First-principles data

compound & space group & system & theory & remark & formation energy with Fermi level in mid gap [eV] \\
\hline
Ba2Ti4O9F2 & C2/m & F on O's site, site 4i at 0.12 0 0.35, in the growth that favours it most & r²SCAN with HSE06 band edges & further charges may be stable & -1.31 \\